With AM05, we obtain for orthorhombic Ta2MoZnGa in Pmc21 (remark: doubtful: it includes the strain energy of another functional's geometry) a mixing energy relative to Ta2MoGa2 and Ta2MoZn2 in the P4/mbm structure of -34.77 meV atom⁻¹.